Simulation summary

- substitutional Ag at the Si site 3.0 Å below the Co/Si-terminated CoSi(100) surface: RPBE on rescaled rev-vdW-DF2 geometries (remark: the same calculation in rev-vdW-DF2 missed its lab check on pure metals; the clean slab may be magnetic) ΔE$_{sub}$ (Ag from Ag(s), Si to Si(s)) 3.06 eV
- dried amorphous SiO2, with strained, exposed Si and 1.4 free OH per nm², N atom (bonded to 3 Si, and to Si of the surface) of intact adsorbed trisilylamine, coverage 0.69 per nm²: HSE06 ΔSCF on r2SCAN+rVV10 geometries (remark: its lab check passed, but had no case like this; one small patch, and a learned potential made the glass; the surface is metastable, as it has a lower form; at best metastable, as a reacted form is lower) N 1s core-level binding energy (CLBE, from the surface's pre-adsorption vacuum level, aligned to one measured peak) 405.42 eV
- threefold-coordinated (sp²) amorphous BN, reaction B-N + NH3 → B-NH2 + H-N of one molecule with one B-N bond, at one 1.5 Å bond picked as typical, with the attacked B bonded to 3 N, and the leaving N to 3 B at angles of 114° and 115° to the bond: r2SCAN+rVV10 (remark: the glass is a bond-switching model; the highest of 2 saddles) zero-point correction to E$_{TS}$, with the free gas and the empty glass as reference 0.06 eV
- amorphous InGaZnO_x (In/Ga/Zn molar ratio 4/1/1), Zn atom (bonded to 4 O at 1.89 to 2.08 Å), defect-free, quenched sample 3: r²SCAN (remark: such values missed their lab check; a learned potential made the glass) zinc-67 quadrupolar coupling C_Q 34.0 MHz, electric field gradient asymmetry parameter 0.48
- the gas-phase dissociation AlH2(NH2) → AlH(NH2) + H: r2SCAN-D4//ωB97X-D3(BJ) (remark: not checked against measurements) 0 K bond dissociation energy 3.47 eV
- a 3-atom W cluster on Si(100)-(2×1), with one H on each dimer atom, lowest form found, including any reaction with the surface: PBEsol (remark: the same calculation in r2SCAN+rVV10 missed its lab check; an atom lies within the surface; includes the cost of raising sunken adatoms to the surface; it reacts with the surface, and a lower structure may well be missing) −E$_{form}$ per atom of the adsorbed cluster, relative to isolated adatoms (positive = stable) 1.46 eV
- rutile GeO$_{2}$, ruthenium substitutional on germanium ($\mathrm{Ru_{Ge}}$), in its lowest form at each charge: r²SCAN (remark: the supercell may bias an open shell's anisotropy; not checked against measurements) P$_{min}$ (q = -1, E$_{F}$ at VBM), lowest principal value of the elastic dipole tensor P$_{ij}$ (P > 0 for expansion) 6.2 eV, intermediate principal value of the elastic dipole tensor (positive = expansive) for charge state -1, Fermi level at the VBM 10.4 eV, largest principal value of the elastic dipole tensor in charge state -1 with the Fermi level at the VBM (positive for lattice expansion) 15.5 eV
- 4H-SiC [P63mc], Sn on C's site, 4H polytype, hexagonal (h) C site, neutral, 1e20 defects/cm³: PBEsol (partly with r2SCAN force constants) + T-matrix and Boltzmann transport (remark: the same calculation in r2SCAN missed its lab check; from a small supercell, whose images affect the defect strongly) average phonon-defect scattering rate at 2 THz due to force-constant changes only 0.16 ns⁻¹, average phonon-defect scattering rate at 3 THz due to force-constant changes only 0.85 ns⁻¹, average phonon-defect scattering rate at 4 THz due to force-constant changes only 3.1 ns⁻¹, average phonon-defect scattering rate at 6 THz due to force-constant changes only 42 ns⁻¹, average phonon-defect scattering rate at 8 THz due to force-constant changes only 170 ns⁻¹, average phonon-defect scattering rate at 12 THz due to force-constant changes only 99 ns⁻¹
- vacancy-compensated Ba-doped ZrO$_{2}$ (monoclinic, P21/c) with 3.12% Ba on cation sites and 1.56% vacancies on O sites, clamped to the polar phase's (001) plane at +3% biaxial strain, in its own lowest orientation, one quasi-random Zr31BaO63 cell: HSE06 on r2SCAN+rVV10 geometries (remark: not checked against measurements) highest occupied level relative to that of the polar Pca2_1 film, aligned at the anions -0.02 eV, CBM relative to the polar Pca21 film's CBM, anion-aligned 0.14 eV
- N_O in a-InGaZnO$_{4}$, at an O site originally bonded to Ga at 1.83 Å, Zn at 1.93 Å, Zn at 1.96 Å, Fermi level at the conduction band minimum, against ½N2 and ½O2: r²SCAN (remark: a learned potential made the glass; not checked against measurements, and a related check on crystals missed; one site in one model) ΔE$_{f}$ (charge -1) 3.82 eV
- m-HfO$_{2}$, carbon substitutional on oxygen adjacent to an indium substitutional on hafnium ($\mathrm{C_{O}}$–$\mathrm{In_{Hf}}$), charge 0, at a 3-fold site of O, C1 symmetry: RPBE at r2SCAN's lattice carbon–oxygen bond distance in the defect center 1.448 Å
- β-Si$_{3}$N$_{4}$(0001) (θ_F = 6.0 nm⁻², θ_NH = 6.0 nm⁻²), ligand transfer F* + BCl3 → Cl* + BFCl2, which hands Cl to a top Si atom (originally bonded to 3 N and 1 F), 1.50 nm² cell: transition-state theory on HSE06-D3(BJ)//r2SCAN+rVV10 (remark: r2SCAN+rVV10 missed its lab check on barriers) log10(rate/s⁻¹) per free site, from the gas at 1 Torr and 150 °C -13.7, log10(rate/s⁻¹) per free site, from the gas at 1 Torr and 250 °C -10.9, log10(rate/s⁻¹) per free site, from the gas at 1 Torr and 350 °C -9.0, log10(k/s⁻¹) from the adsorbed state at 150 °C -7.4, log10(k/s⁻¹) from the adsorbed state at 250 °C -3.8, log10(k/s⁻¹) from the adsorbed state at 350 °C -1.4
- the reaction Ti(CH3CH(CH2)CH3)Br3* → TiBr3* + CH3CH(CH2)CH3* on Al-terminated Al3Ti(110): harmonic transition-state theory on rev-vdW-DF2 (remark: this method missed its lab check on barriers; the program warned about an electronic state) log10 k$_{b}$ (s⁻¹ per site, unit coverages) at 300 °C 9.0
- amorphous indium-gallium oxide (1:2 In:Ga), Ga atom (bonded to 4 O at 1.85 to 1.88 Å), defect-free, quenched sample 2: HSE06 on r2SCAN geometries (remark: such values missed their lab check; a learned potential made the glass) ⁷¹Ga quadrupolar coupling constant C_Q 9.9 MHz
- electron-impact fragmentation of WO$_{2}$(NH$_{2}$) gas into the cation WO(NH$_{2}$)⁺ and the atomic anion O⁻: PBE0-D3(BJ)//ωB97X-D3(BJ) (remark: not checked against measurements; a ground state's spin is unsure) reaction threshold energy from thermochemistry at 0 K 13.62 eV
- monoclinic ZrO2 [P21/c], Fe on Zr's site, charge +1, spin 5/2, about C1 symmetry, nucleus: O with 1 Fe at 1.87 Å and 2 Zr at 2.11 Å, 1.87 Å from the atom with the most spin: r2SCAN on HSE06 geometries ¹⁷O quadrupolar coupling constant C$_{Q}$ -4.44 MHz, integrated spin magnetization in the atom's Voronoi volume 0.050 electrons
- 2-atom Cu cluster on a free-standing MoS$_{2}$ monolayer with 1/16 of the top-layer S atoms removed, lowest flat-lying form: r2SCAN+rVV10 minimum intra-cluster Cu-Cu bond length 2.30 Å, shortest distance to a surface S atom 2.20 Å, total Bader charge of the cluster 0.44 e, net Hirshfeld spin moment of the cluster 0.2 μ_B, E$_{adh}$ (vs. isolated cluster at its as-adsorbed geometry, positive if bound) 3.66 eV
- Sb-doped wurtzite GaN with Sb on 16.7% of cation sites, stress-free, one quasi-random Ga40Sb8N48 cell: HSE06 (remark: not checked against measurements) static dielectric constant in the c-plane, strain-clamped 16.26, κ$_{33}$ (static, fixed strain) 16.81
- aqueous [Cu(C3H2O4)(H2O)3], square pyramidal, doublet, ligand bound by 2 carboxyl O; ligand, in any protonation state: malonate: B3LYP-D4/C-PCM with 12 explicit outer waters d$_{av}$(Cu–O_carboxyl) 1.958 Å, mean Cu–O(water) bond distance 2.107 Å, count of donated hydrogen bonds to outer-sphere water 6, total number of HBs accepted from the outer solvating waters 6
- gaseous SeCl3⁺, singlet, cation of: selenium trichloride: ωB97X-D3(BJ) harmonic wavenumber of normal mode 1 of 6 in order of increasing frequency 171 cm^-1, harmonic wavenumber of normal mode 2 of 6 in order of increasing frequency 172 cm^-1, harmonic wavenumber of normal mode 3 of 6 in order of increasing frequency 215 cm^-1, harmonic wavenumber of normal mode 4 of 6 in order of increasing frequency 468 cm^-1, harmonic wavenumber of normal mode 5 of 6 in order of increasing frequency 468 cm^-1, harmonic wavenumber of normal mode 6 of 6 in order of increasing frequency 476 cm^-1
- B at the (10-13)[1-210] symmetric tilt grain boundary in hcp Ru, 1.5 solute atoms per nm²: r²SCAN (remark: this method missed its lab check) solute segregation energy from its most stable site in bulk Ru to the most favourable segregation site (negative for exothermic segregation) -1.98 eV
- substitutional F at the O site in a-InGaZnO with In:Ga:Zn = 1:2:1, mean over sites: DD-PBE0 (remark: a learned potential made the glass; not checked against measurements; the sites that gave a value needn't be typical) ΔE for filling V_O with ½F$_{2}$ (q = 0 → +1, E$_{F}$ = E$_{CBM}$, negative if favorable) -3.95 eV, ΔE for filling V_O with ½F$_{2}$ (q = +2 → +1, E$_{F}$ = E$_{CBM}$, negative if favorable) -5.17 eV
- an isolated pair of neutral Sr and Nb atoms, lowest electronic state found, relative to the separate atoms: scalar-relativistic MP2 (remark: not checked against measurements; less sure, as one determinant describes the pair poorly) interatomic potential at 2.2 Å 1.214 eV, interatomic potential at 2.4 Å 0.226 eV, interatomic potential at 2.6 Å -0.252 eV
- aqueous cleavage of the Si-O bond of Si(OSi(OH)3)F2-OSi(OH)3 (a cluster model of SiO2) by HF with H3O⁺, 3 further explicit waters, etchant at 1 mol/L, its parts already together, associative path: B3LYP-D4/C-PCM (remark: this method missed its lab check) G(top) − G(bottom) at 25 °C for the two points that set the ωB97M-V barrier 32.4 kJ/mol